Simulation summary

* RbVMo2O8 [P-3m1]: r2SCAN+U calculated minimum direct band gap 1.35 eV
* cesium zirconate [Cmcm]: HSE06 average volume per atom 21.9 A^3/atom
* Fe4 O16 Rh3 Ti1 Zn4 [P1̄]: r2SCAN+U average volume per atom 10.9 A^3/atom
* As1 Ba2 N1 O3 [Pnma]: HSE06 calculated minimum direct band gap 4.56 eV, calculated fundamental gap including spin–orbit effects 4.55 eV
* Se2 Te1 Zn3 [Cc], substitutional Li impurity at the Zn site (LiZn): a hydrogen-like model (on r2SCAN+rVV10's band mass) (remark: a hydrogen-like estimate) acceptor ionization energy 0.06 eV, ionization energy of the deepest defect level, measured from the nearer band edge 0.06 eV
* Ag6 Ga3 Mg2(1̄11) surface [P1̄]: r2SCAN vacuum work function 4.14 eV
* Rh2 Sc1 Sn2 [Pmmn]: r2SCAN formation enthalpy -0.77 eV/atom
* Zr2BS [R-3m]: r2SCAN+rVV10 average volume per atom 16.4 A^3/atom
* Mo1 O48 Sc7 W12 [P1]: HSE06 calculated minimum direct band gap 2.94 eV
* Ho2 In1 Ni2 [Cmmm]: r2SCAN+rVV10 (remark: 4f moments left out) magnetic moment per atom 0.00 Bohr magnetons per atom
* Lu2TiO5 [Cmcm]: an optimally tuned hybrid with spin-orbit coupling calculated E_gap 5.43 eV
* Ac1 Mn1 O3 [Pm3̄m]: r2SCAN crystal elongation from the Wulff construction 1, particle flatness (Wulff model) 1, average surface energy of the equilibrium crystal shape 1.213 J m⁻², formation energy E_f of 5 nm NPs -2.895 eV/atom, equilibrium morphology sphericity 0.92